Relaxed structures from a DFT study of Ru at the coherent interface of Ir(111) with Ru(0001)

They can include metastable forms and reference structures, such as a clean host or a free molecule. Learned potentials proposed many of the starting structures, and made any amorphous part.

A periodic cell (Ir71Ru49), relaxed in r2SCAN with the first 24 atoms held:
120
Lattice="8.1561 4.7089 0 -8.1561 4.7089 0 0 0 21.8295" pbc="T T T"
Ru -1.365 2.355 18.34
Ru 1.353 2.355 18.34
Ru 4.072 2.355 18.34
Ru -5.443 4.709 18.34
Ru -2.725 4.709 18.34
Ru -0.006 4.709 18.34
Ru 2.713 4.709 18.34
Ru 5.431 4.709 18.34
Ru 8.15 4.709 18.34
Ru -1.365 7.064 18.34
Ru 1.353 7.064 18.34
Ru 4.072 7.064 18.34
Ir -0.006 1.57 20.512
Ir 2.712 1.57 20.512
Ir -4.084 3.924 20.512
Ir -1.365 3.924 20.512
Ir 1.353 3.924 20.512
Ir 4.072 3.924 20.512
Ir 6.791 3.924 20.512
Ir -2.725 6.279 20.512
Ir -0.006 6.279 20.512
Ir 2.713 6.279 20.512
Ir 5.431 6.279 20.512
Ir 1.353 8.633 20.512
Ir 1.353 0.786 0.932
Ir -2.724 3.14 0.934
Ir -0.006 3.14 0.933
Ir 2.713 3.14 0.933
Ir 5.432 3.14 0.932
Ir -4.084 5.494 0.933
Ir -1.365 5.494 0.933
Ir 1.354 5.495 0.932
Ir 4.073 5.495 0.933
Ir 6.791 5.495 0.933
Ir -0.006 7.849 0.933
Ir 2.713 7.849 0.933
Ir -1.366 2.356 3.149
Ir 1.353 2.356 3.148
Ir 4.073 2.355 3.148
Ir -5.445 4.711 3.143
Ir -2.724 4.709 3.149
Ir -0.003 4.711 3.144
Ir 2.714 4.71 3.148
Ir 5.432 4.707 3.143
Ir 8.15 4.71 3.148
Ir -1.365 7.064 3.148
Ir 1.355 7.065 3.148
Ir 4.073 7.065 3.149
Ir -2.726 1.577 5.375
Ir -0.008 1.57 5.366
Ir 2.712 1.568 5.366
Ir -4.079 3.92 5.375
Ir -1.373 3.92 5.375
Ir 1.35 3.924 5.365
Ir 4.071 3.925 5.366
Ir 6.788 3.925 5.366
Ir -2.726 6.278 5.366
Ir -0.008 6.277 5.366
Ir 2.712 6.279 5.366
Ir 1.353 8.633 5.366
Ir -1.372 0.795 7.578
Ir 1.352 0.785 7.578
Ir -5.433 3.14 7.578
Ru -2.726 3.139 7.573
Ir -0.019 3.14 7.578
Ir 2.712 3.139 7.578
Ir 5.43 3.14 7.578
Ir -4.079 5.484 7.578
Ir -1.372 5.484 7.578
Ir 1.352 5.494 7.578
Ir 4.077 5.504 7.578
Ir -0.007 7.849 7.578
Ir -4.079 2.358 9.818
Ir -1.37 2.358 9.819
Ir 1.353 2.355 9.826
Ir 4.073 2.355 9.826
Ir -5.443 4.71 9.826
Ir -2.725 4.704 9.819
Ir -0.006 4.71 9.825
Ir 2.713 4.711 9.826
Ir 5.431 4.71 9.826
Ir 8.15 4.711 9.826
Ir -1.366 7.064 9.826
Ir 1.354 7.064 9.826
Ru -0.009 1.568 12.001
Ru 2.71 1.568 11.997
Ru -4.087 3.922 11.997
Ru -1.369 3.922 11.997
Ru 1.349 3.922 11.997
Ru 4.069 3.924 11.997
Ru 6.787 3.924 11.997
Ru -2.728 6.277 12.001
Ru -0.01 6.277 11.997
Ru 2.709 6.277 12.001
Ru 5.428 6.278 11.997
Ru 1.351 8.631 11.997
Ru -1.368 2.354 14.107
Ru 1.351 2.354 14.108
Ru 4.07 2.354 14.108
Ru -5.446 4.708 14.109
Ru -2.727 4.708 14.107
Ru -0.008 4.708 14.108
Ru 2.711 4.708 14.108
Ru 5.429 4.708 14.109
Ru 8.148 4.708 14.108
Ru -1.367 7.063 14.108
Ru 1.351 7.063 14.108
Ru 4.07 7.063 14.107
Ru -0.008 1.569 16.23
Ru 2.711 1.569 16.229
Ru -4.085 3.924 16.229
Ru -1.367 3.924 16.229
Ru 1.352 3.924 16.229
Ru 4.07 3.924 16.229
Ru 6.789 3.924 16.229
Ru -2.726 6.278 16.23
Ru -0.008 6.278 16.229
Ru 2.711 6.278 16.23
Ru 5.43 6.278 16.229
Ru 1.352 8.632 16.229

A periodic cell (Ir71Ru49), relaxed in r2SCAN with the first 24 atoms held:
120
Lattice="8.1561 4.7089 0 -8.1561 4.7089 0 0 0 21.8295" pbc="T T T"
Ru -1.365 2.355 18.34
Ru 1.353 2.355 18.34
Ru 4.072 2.355 18.34
Ru -5.443 4.709 18.34
Ru -2.725 4.709 18.34
Ru -0.006 4.709 18.34
Ru 2.713 4.709 18.34
Ru 5.431 4.709 18.34
Ru 8.15 4.709 18.34
Ru -1.365 7.064 18.34
Ru 1.353 7.064 18.34
Ru 4.072 7.064 18.34
Ir -0.006 1.57 20.512
Ir 2.712 1.57 20.512
Ir -4.084 3.924 20.512
Ir -1.365 3.924 20.512
Ir 1.353 3.924 20.512
Ir 4.072 3.924 20.512
Ir 6.791 3.924 20.512
Ir -2.725 6.279 20.512
Ir -0.006 6.279 20.512
Ir 2.713 6.279 20.512
Ir 5.431 6.279 20.512
Ir 1.353 8.633 20.512
Ir 1.354 0.785 0.933
Ir -2.724 3.14 0.933
Ir -0.006 3.14 0.933
Ir 2.713 3.14 0.933
Ir 5.432 3.14 0.933
Ir -4.084 5.494 0.933
Ir -1.365 5.495 0.933
Ir 1.354 5.494 0.933
Ir 4.072 5.494 0.933
Ir 6.791 5.494 0.933
Ir -0.006 7.849 0.933
Ir 2.713 7.849 0.933
Ir -1.365 2.355 3.148
Ir 1.354 2.355 3.148
Ir 4.073 2.355 3.148
Ir -5.443 4.71 3.148
Ir -2.724 4.71 3.148
Ir -0.005 4.71 3.148
Ir 2.714 4.71 3.148
Ir 5.432 4.71 3.148
Ir 8.151 4.71 3.148
Ir -1.364 7.064 3.148
Ir 1.354 7.064 3.148
Ir 4.073 7.064 3.148
Ir -0.008 1.57 5.367
Ir 2.711 1.569 5.366
Ir -4.086 3.924 5.363
Ir -1.367 3.922 5.367
Ir 1.353 3.924 5.363
Ir 4.071 3.924 5.366
Ir 6.789 3.922 5.363
Ir -2.726 6.277 5.366
Ir -0.007 6.277 5.366
Ir 2.712 6.278 5.366
Ir 5.431 6.279 5.367
Ir 1.352 8.633 5.366
Ir -1.366 0.79 7.589
Ir 1.352 0.785 7.581
Ir -2.721 3.136 7.589
Ir -0.012 3.136 7.589
Ir 2.711 3.139 7.58
Ir 5.431 3.139 7.58
Ir -4.085 5.493 7.58
Ir -1.366 5.493 7.581
Ir 1.352 5.493 7.58
Ir 4.072 5.494 7.581
Ir -0.007 7.848 7.58
Ir 2.712 7.848 7.58
Ir -0.012 0.011 9.829
Ir -4.071 2.355 9.829
Ru -1.365 2.355 9.833
Ir 1.341 2.355 9.829
Ir 4.072 2.355 9.828
Ir -5.443 4.71 9.828
Ir -2.718 4.698 9.829
Ir -0.011 4.698 9.829
Ir 2.714 4.71 9.829
Ir 5.439 4.72 9.829
Ir -1.365 7.063 9.828
Ir 1.354 7.064 9.828
Ru -0.013 1.57 11.993
Ru 2.709 1.568 11.998
Ru -4.087 3.922 11.997
Ru -1.369 3.918 11.993
Ru 1.349 3.922 11.998
Ru 4.069 3.922 11.998
Ru 6.787 3.923 11.997
Ru -2.728 6.277 11.998
Ru -0.01 6.277 11.998
Ru 2.709 6.277 11.998
Ru 5.431 6.279 11.993
Ru 1.35 8.631 11.998
Ru -1.367 2.353 14.105
Ru 1.351 2.354 14.107
Ru 4.07 2.353 14.109
Ru -5.446 4.708 14.109
Ru -2.727 4.707 14.107
Ru -0.008 4.707 14.107
Ru 2.711 4.708 14.109
Ru 5.43 4.708 14.107
Ru 8.147 4.708 14.107
Ru -1.367 7.062 14.109
Ru 1.351 7.062 14.109
Ru 4.071 7.063 14.107
Ru -0.008 1.569 16.229
Ru 2.711 1.569 16.23
Ru -4.085 3.923 16.23
Ru -1.367 3.923 16.229
Ru 1.351 3.923 16.23
Ru 4.071 3.924 16.23
Ru 6.789 3.924 16.23
Ru -2.726 6.278 16.23
Ru -0.008 6.278 16.23
Ru 2.711 6.278 16.23
Ru 5.43 6.278 16.229
Ru 1.352 8.633 16.23

A slab (Ir71Ru49), relaxed in r2SCAN with the first 24 atoms held:
120
Lattice="8.1561 4.7089 0 -8.1561 4.7089 0 0 0 32.53" pbc="T T F"
Ru -1.365 2.354 12.793
Ru 1.354 2.354 12.793
Ru 4.073 2.354 12.793
Ru -5.443 4.709 12.793
Ru -2.724 4.709 12.793
Ru -0.005 4.709 12.793
Ru 2.713 4.709 12.793
Ru 5.432 4.709 12.793
Ru 8.151 4.709 12.793
Ru -1.365 7.063 12.793
Ru 1.354 7.063 12.793
Ru 4.073 7.063 12.793
Ir -0.005 1.57 14.965
Ir 2.713 1.569 14.965
Ir -4.083 3.924 14.965
Ir -1.365 3.924 14.965
Ir 1.354 3.924 14.965
Ir 4.073 3.924 14.965
Ir 6.791 3.924 14.965
Ir -2.724 6.278 14.965
Ir -0.005 6.278 14.965
Ir 2.713 6.278 14.965
Ir 5.432 6.278 14.965
Ir 1.354 8.633 14.965
Ru -0.007 1.567 6.505
Ru 2.712 1.568 6.505
Ru -4.085 3.922 6.505
Ru -1.366 3.922 6.505
Ru 1.353 3.922 6.505
Ru 4.071 3.922 6.505
Ru 6.79 3.922 6.505
Ru -2.726 6.276 6.505
Ru -0.007 6.276 6.505
Ru 2.712 6.276 6.505
Ru 5.431 6.277 6.505
Ru 1.352 8.631 6.505
Ru -1.365 2.353 8.546
Ru 1.353 2.353 8.546
Ru 4.072 2.353 8.546
Ru -5.443 4.708 8.546
Ru -2.725 4.707 8.546
Ru -0.006 4.707 8.546
Ru 2.713 4.707 8.546
Ru 5.431 4.707 8.546
Ru 8.15 4.707 8.546
Ru -1.365 7.062 8.546
Ru 1.353 7.062 8.546
Ru 4.072 7.062 8.546
Ru -0.008 1.567 10.676
Ru 2.711 1.567 10.676
Ru -4.086 3.922 10.676
Ru -1.367 3.922 10.676
Ru 1.351 3.922 10.676
Ru 4.07 3.922 10.676
Ru 6.789 3.922 10.676
Ru -2.727 6.276 10.676
Ru -0.008 6.277 10.676
Ru 2.711 6.276 10.676
Ru 5.429 6.276 10.676
Ru 1.351 8.631 10.676
Ir -1.363 0.786 17.213
Ir 1.356 0.785 17.214
Ir -2.722 3.14 17.215
Ir -0.004 3.14 17.213
Ir 2.715 3.14 17.214
Ir 5.434 3.14 17.214
Ir -4.081 5.494 17.213
Ir -1.363 5.494 17.213
Ir 1.356 5.494 17.214
Ir 4.075 5.495 17.213
Ir -0.003 7.849 17.214
Ir 2.716 7.849 17.213
Ir -0.002 0.002 19.431
Ir -4.079 2.356 19.432
Ir -1.362 2.356 19.432
Ir 1.357 2.356 19.431
Ir 4.076 2.356 19.431
Ir -5.442 4.712 19.426
Ir -2.721 4.709 19.432
Ir 0 4.712 19.426
Ir 2.717 4.711 19.431
Ir 5.435 4.707 19.426
Ir -1.362 7.064 19.431
Ir 1.358 7.065 19.431
Ir -2.721 1.579 21.664
Ir -0.004 1.572 21.658
Ir 2.717 1.569 21.657
Ir -6.797 3.925 21.657
Ir -4.074 3.921 21.664
Ir -1.369 3.921 21.665
Ir 1.355 3.925 21.658
Ir 4.077 3.926 21.657
Ir 6.793 3.926 21.657
Ir -2.721 6.278 21.658
Ir -0.003 6.278 21.658
Ir 2.717 6.28 21.658
Ir -1.367 0.797 23.863
Ir 1.357 0.786 23.862
Ir -5.427 3.141 23.863
Ru -2.721 3.14 23.877
Ir -0.014 3.14 23.863
Ir 2.717 3.14 23.859
Ir 5.435 3.141 23.862
Ir -4.074 5.485 23.863
Ir -1.368 5.485 23.863
Ir 1.357 5.495 23.863
Ir 4.082 5.506 23.863
Ir -0.002 7.851 23.859
Ir 0.001 0 26.03
Ir -4.071 2.361 26.026
Ir -1.37 2.362 26.026
Ir 1.36 2.354 26.029
Ir 4.077 2.359 26.03
Ir -5.439 4.71 26.032
Ir -2.72 4.7 26.026
Ir -0.002 4.71 26.031
Ir 2.714 4.709 26.029
Ir 5.436 4.711 26.032
Ir -1.362 7.068 26.029
Ir 1.355 7.063 26.029

A slab (Ir71Ru49), relaxed in r2SCAN with the first 24 atoms held:
120
Lattice="8.1561 4.7089 0 -8.1561 4.7089 0 0 0 32.53" pbc="T T F"
Ru -1.365 2.354 12.793
Ru 1.354 2.354 12.793
Ru 4.073 2.354 12.793
Ru -5.443 4.709 12.793
Ru -2.724 4.709 12.793
Ru -0.005 4.709 12.793
Ru 2.713 4.709 12.793
Ru 5.432 4.709 12.793
Ru 8.151 4.709 12.793
Ru -1.365 7.063 12.793
Ru 1.354 7.063 12.793
Ru 4.073 7.063 12.793
Ir -0.005 1.57 14.965
Ir 2.713 1.569 14.965
Ir -4.083 3.924 14.965
Ir -1.365 3.924 14.965
Ir 1.354 3.924 14.965
Ir 4.073 3.924 14.965
Ir 6.791 3.924 14.965
Ir -2.724 6.278 14.965
Ir -0.005 6.278 14.965
Ir 2.713 6.278 14.965
Ir 5.432 6.278 14.965
Ir 1.354 8.633 14.965
Ru -0.007 1.569 6.504
Ru 2.712 1.569 6.504
Ru -4.085 3.924 6.504
Ru -1.366 3.924 6.504
Ru 1.353 3.924 6.504
Ru 4.071 3.924 6.504
Ru 6.79 3.924 6.504
Ru -2.725 6.278 6.504
Ru -0.007 6.278 6.504
Ru 2.712 6.278 6.504
Ru 5.431 6.278 6.504
Ru 1.353 8.633 6.504
Ru -1.365 2.354 8.545
Ru 1.353 2.354 8.545
Ru 4.072 2.354 8.545
Ru -5.443 4.709 8.545
Ru -2.725 4.709 8.545
Ru -0.006 4.709 8.545
Ru 2.713 4.709 8.545
Ru 5.431 4.709 8.545
Ru 8.15 4.709 8.545
Ru -1.365 7.063 8.545
Ru 1.353 7.063 8.545
Ru 4.072 7.063 8.545
Ru -0.008 1.568 10.675
Ru 2.711 1.568 10.675
Ru -4.086 3.923 10.676
Ru -1.367 3.923 10.676
Ru 1.351 3.923 10.675
Ru 4.07 3.923 10.675
Ru 6.789 3.923 10.676
Ru -2.727 6.277 10.675
Ru -0.008 6.277 10.675
Ru 2.711 6.277 10.675
Ru 5.429 6.277 10.675
Ru 1.351 8.632 10.675
Ir 1.357 0.785 17.215
Ir -2.722 3.139 17.214
Ir -0.004 3.139 17.214
Ir 2.715 3.139 17.213
Ir 5.434 3.14 17.214
Ir -4.081 5.494 17.213
Ir -1.363 5.495 17.215
Ir 1.355 5.494 17.214
Ir 4.074 5.494 17.215
Ir 6.793 5.495 17.214
Ir -0.004 7.849 17.213
Ir 2.716 7.848 17.214
Ir -0.002 0.001 19.432
Ir -4.079 2.355 19.432
Ir -1.361 2.355 19.434
Ir 1.357 2.355 19.432
Ir 4.076 2.355 19.43
Ir -5.441 4.711 19.428
Ir -2.72 4.709 19.432
Ir -0.002 4.709 19.432
Ir 2.718 4.711 19.428
Ir 5.436 4.71 19.432
Ir -1.361 7.062 19.428
Ir 1.357 7.064 19.43
Ir -2.72 1.571 21.662
Ir -0.004 1.57 21.662
Ir 2.715 1.57 21.658
Ir -6.8 3.925 21.658
Ir -4.083 3.926 21.651
Ir -1.362 3.922 21.662
Ir 1.359 3.926 21.652
Ir 4.077 3.925 21.658
Ir -2.721 6.277 21.658
Ir -0.003 6.277 21.658
Ir 2.718 6.279 21.658
Ir -1.362 8.63 21.651
Ir -1.361 0.792 23.886
Ir 1.358 0.785 23.868
Ir -5.438 3.141 23.861
Ir -2.714 3.136 23.886
Ir -0.008 3.136 23.885
Ir 2.716 3.141 23.861
Ir 5.437 3.14 23.861
Ir -4.08 5.493 23.861
Ir -1.361 5.495 23.868
Ir 1.358 5.493 23.861
Ir 4.075 5.494 23.868
Ir -0.003 7.848 23.861
Ir -0.001 0.004 26.034
Ir -4.076 2.354 26.033
Ru -1.361 2.355 26.012
Ir 1.355 2.353 26.033
Ir 4.077 2.355 26.036
Ir -5.436 4.709 26.036
Ir -2.717 4.708 26.034
Ir -0.005 4.708 26.033
Ir 2.716 4.708 26.036
Ir 5.436 4.713 26.033
Ir -1.36 7.066 26.036
Ir 1.358 7.064 26.036

A slab (Ir72Ru49), relaxed in r2SCAN with the first 24 atoms held:
121
Lattice="8.1561 4.7089 0 -8.1561 4.7089 0 0 0 32.53" pbc="T T F"
Ru -1.365 2.354 12.793
Ru 1.354 2.354 12.793
Ru 4.073 2.354 12.793
Ru -5.443 4.709 12.793
Ru -2.724 4.709 12.793
Ru -0.005 4.709 12.793
Ru 2.713 4.709 12.793
Ru 5.432 4.709 12.793
Ru 8.151 4.709 12.793
Ru -1.365 7.063 12.793
Ru 1.354 7.063 12.793
Ru 4.073 7.063 12.793
Ir -0.005 1.57 14.965
Ir 2.713 1.569 14.965
Ir -4.083 3.924 14.965
Ir -1.365 3.924 14.965
Ir 1.354 3.924 14.965
Ir 4.073 3.924 14.965
Ir 6.791 3.924 14.965
Ir -2.724 6.278 14.965
Ir -0.005 6.278 14.965
Ir 2.713 6.278 14.965
Ir 5.432 6.278 14.965
Ir 1.354 8.633 14.965
Ru 8.145 4.706 4.824
Ru -0.006 1.727 6.434
Ru 6.647 3.841 6.434
Ru 1.491 8.554 6.434
Ru 2.728 1.578 6.504
Ru -4.099 3.894 6.5
Ru -1.336 3.926 6.5
Ru 1.32 3.926 6.501
Ru 4.082 3.893 6.501
Ru -2.746 6.302 6.501
Ru -0.005 6.264 6.502
Ru 2.73 6.302 6.5
Ru 5.419 6.286 6.502
Ru 8.149 4.708 8.526
Ru -1.367 2.359 8.55
Ru 1.356 2.359 8.552
Ru 4.073 2.355 8.554
Ru -5.438 4.708 8.552
Ru -2.724 4.709 8.552
Ru -0.006 4.709 8.552
Ru 2.713 4.709 8.552
Ru 5.427 4.708 8.55
Ru -1.368 7.059 8.55
Ru 1.357 7.06 8.55
Ru 4.072 7.062 8.552
Ru -0.009 1.569 10.66
Ru 2.706 1.565 10.685
Ru -4.088 3.923 10.677
Ru -1.368 3.921 10.677
Ru 1.351 3.921 10.677
Ru 4.071 3.923 10.677
Ru 6.787 3.922 10.66
Ru -2.726 6.277 10.677
Ru -0.008 6.282 10.686
Ru 2.709 6.277 10.677
Ru 5.434 6.274 10.686
Ru 1.352 8.63 10.66
Ir 1.356 0.785 17.216
Ir -2.721 3.14 17.215
Ir -0.003 3.14 17.215
Ir 2.715 3.14 17.215
Ir 5.434 3.14 17.214
Ir -4.081 5.494 17.215
Ir -1.363 5.494 17.215
Ir 1.356 5.495 17.215
Ir 4.075 5.494 17.215
Ir 6.794 5.494 17.215
Ir -0.003 7.849 17.215
Ir 2.716 7.849 17.214
Ir -0.002 0.001 19.431
Ir -4.08 2.356 19.432
Ir -1.361 2.356 19.431
Ir 1.358 2.356 19.431
Ir 4.076 2.355 19.432
Ir -5.439 4.71 19.431
Ir -2.721 4.71 19.431
Ir -0.002 4.71 19.432
Ir 2.717 4.71 19.431
Ir 5.435 4.71 19.431
Ir -1.361 7.064 19.431
Ir 1.358 7.064 19.431
Ir -2.72 1.57 21.658
Ir -0.002 1.57 21.658
Ir 2.716 1.57 21.659
Ir -6.799 3.925 21.658
Ir -4.08 3.925 21.658
Ir -1.362 3.925 21.658
Ir 1.357 3.925 21.658
Ir 4.076 3.925 21.658
Ir 6.795 3.925 21.658
Ir -2.721 6.279 21.658
Ir -0.002 6.28 21.659
Ir 2.716 6.279 21.658
Ir -1.361 0.786 23.866
Ir 1.358 0.786 23.866
Ir -5.439 3.14 23.866
Ir -2.721 3.14 23.866
Ir -0.002 3.14 23.866
Ir 2.717 3.14 23.866
Ir 5.436 3.14 23.866
Ir -4.08 5.495 23.866
Ir -1.361 5.495 23.866
Ir 1.358 5.495 23.866
Ir 4.076 5.495 23.866
Ir -0.002 7.849 23.866
Ir -0.001 0.001 26.037
Ir -4.079 2.355 26.036
Ir -1.361 2.356 26.036
Ir 1.358 2.356 26.036
Ir 4.077 2.355 26.036
Ir -5.439 4.71 26.036
Ir -2.72 4.71 26.037
Ir -0.001 4.71 26.036
Ir 2.717 4.71 26.037
Ir 5.436 4.71 26.036
Ir -1.361 7.064 26.036
Ir 1.358 7.064 26.036
